Q: What does r2SCAN on HSE06 geometries give for Ga_Si–Feᵢ in diamond cubic Si (charge +1, spin 2, about Cs symmetry, nucleus: Fe with 1 Ga at 2.43 Å and 9 Si at 2.46 to 2.89 Å, part of the defect and with the most spin)?
A: The integrated spin magnetization in the atom's Voronoi volume is 2.821 electrons.